optB88-vdW//rev-vdW-DF2 gives the reaction Mo(CH2CHCH2)4* + O* → Mo(CH2CHCH2)3(CH2CHCH)* + OH* on the Mo(110) surface (remark: this method puts whole depositions too far uphill) a reaction energy relative to isolated adsorbed species, without coadsorbate interactions of -2.99 eV.
optB88-vdW//rev-vdW-DF2 gives the reaction SiHBr3* → SiBr3* + H* on Si-terminated tetragonal MoSi2(112) (remark: not checked against measurements) a reaction energy relative to isolated adsorbed species, without coadsorbate interactions of -1.29 eV.
ωB97M-V//r²SCAN+rVV10 gives the reaction [C2H3O2]* + MoO2Cl2 → Cl* + [C2H3O2]MoO2Cl at a full inhibitor layer of acetic acid (bound by AcOH + NH2* → C2H3O2* + NH3; 4.3 per nm²), less one molecule per cell, on a-Si3N4 surface bearing 4.3 NH2 groups and 4.3 NH groups per nm² (1.16 nm² surface unit cell) (remark: not checked against measurements; its edge-sharing tetrahedra may be unusually reactive; one patch of a glass that a learned potential made; the slab has a lower form) a reaction energy before product desorption, relative to the separated reactants of -0.06 eV and an energy of the separated products relative to the separated reactants of 0.27 eV.
optB88-vdW//rev-vdW-DF2 gives the loss of one F atom from adsorbed PF3 to the Co(0001) surface, leaving PF2* and F* (remark: not checked against measurements) a reaction energy relative to isolated adsorbed species, without coadsorbate interactions of 0.06 eV.
optB88-vdW//rev-vdW-DF2 gives the reaction CH3N(CH3)CH2CHN(CH3)CH3* + O* → CH3N(CH3)CH2CN(CH3)CH3* + OH* on the Ni(111) surface (remark: not checked against measurements) a reaction energy relative to isolated adsorbed species, without coadsorbate interactions of 0.05 eV.
rev-vdW-DF2 predicts that splitting of chemisorbed AlH2F into adsorbed AlHF and a hydrogen adatom on Al-terminated RuAl(100) (remark: this method puts whole depositions too far uphill) has a reaction energy relative to isolated adsorbed species, without coadsorbate interactions of 0.52 eV.
rev-vdW-DF2 predicts that the loss of one H atom from adsorbed CH2CCH2 to the Ru(0001) surface, leaving CH2CCH* and H* (remark: not checked against measurements) has a reaction energy relative to isolated adsorbed species, without coadsorbate interactions of -0.50 eV.
rev-vdW-DF2 on r²SCAN+rVV10 geometries gives the reaction Si-N + NH3 → Si-NH2 + H-N of one molecule with one Si-N bond in amorphous SiBCN with 8 at.% H (Si28B24N54C8H10 model) (cleavage of one 1.71 Å bond selected for a low-lying TS, attacked Si coordinated to 2 N and 1 C, departing N to 3 Si at 112° and 114° relative to the cleaved bond) (remark: the same calculation in r2SCAN+rVV10 missed its lab check on reaction energies; the glass is a bond-switching model; this glass's gap and easiest reactions may be those of defects; the attacked bond doesn't fully break) a reaction energy ΔE referenced to the isolated molecule and the bare glass, negative if favorable of -0.77 eV.
optB88-vdW//rev-vdW-DF2 predicts that the reaction Ni(Cp)* → Ni(cyclo[CCHCHCHCH])* + H* on Al/Ni-terminated NiAl(110) precovered with 1.8 Ni(Cp) per nm² (1.64 nm² surface supercell) (remark: this method puts whole depositions too far uphill) has a reaction energy relative to isolated adsorbed species, without coadsorbate interactions of 0.93 eV.
optB88-vdW//rev-vdW-DF2 predicts that CH2CH* → C2H2* + H* on the N-terminated ε-TaN(10-11) surface (remark: not checked against measurements) has a reaction energy relative to isolated adsorbed species, without coadsorbate interactions of -0.94 eV.
rev-vdW-DF2//r²SCAN+rVV10 gives the reaction [C6H5N]H* + Hf(NMe2)4 → [C6H5N]Hf(NMe2)3* + HNMe2 (Hf(NMe2)4 = tetrakis(dimethylamido)hafnium) at a full inhibitor layer of aniline (bound by aniline + OH* → C6H6N* + H2O; 3.9 per nm²), less one molecule per cell, on amorphous Ta2O5 with 4.7×10¹⁴ OH/cm² (1.27 nm² surface unit cell) (remark: not checked against measurements; one patch of a glass that a learned potential made; the slab has a lower form) a reaction energy before product desorption, relative to the separated reactants of -0.22 eV and an energy of the separated products relative to the separated reactants of -0.02 eV.
RPBE//rev-vdW-DF2 predicts that the dissociation of SiClN(C(CH3)(NCH(CH3)2))(CH(CH3)2)* into SiN(C(CH3)(NCH(CH3)2))(CH(CH3)2)* and Cl* on the Si-terminated NiSi2(111) surface (remark: not checked against measurements) has a reaction energy relative to isolated adsorbed species, without coadsorbate interactions of -0.43 eV.
rev-vdW-DF2 gives the reaction SiClOC(CH3)(CHC(CH3)(O))* → acac* + SiCl* on Ni/Si-terminated NiSi(010) (axes b < a < c) (acac: acetylacetonate) (remark: not checked against measurements) a reaction energy relative to isolated adsorbed species, without coadsorbate interactions of -0.24 eV.
r²SCAN+rVV10//rev-vdW-DF2 predicts that the surface reaction SiI2CH2CHCH2* → SiICH2CHCH2* + I* on the Si-terminated MnP-type RhSi(011) surface (axes b < a < c) (remark: not checked against measurements) has a reaction energy relative to isolated adsorbed species, without coadsorbate interactions of -0.37 eV.
optB88-vdW//rev-vdW-DF2 gives splitting of chemisorbed SiClCH3 into adsorbed SiCH3 and a chlorine adatom on Si-terminated CoSi2(111) (remark: not checked against measurements) a reaction energy relative to isolated adsorbed species, without coadsorbate interactions of 0.20 eV.
optB88-vdW//rev-vdW-DF2 gives Ir(cyclo[C(CHCH3)CHCHCHCH])(cod)* dissociation on Ir(111) (yielding Ir(cod)* + cyclo[C(CHCH3)CHCHCHCH]*) (cod: 1,5-cyclooctadiene) (remark: this method puts whole depositions too far uphill) a reaction energy relative to isolated adsorbed species, without coadsorbate interactions of -0.50 eV.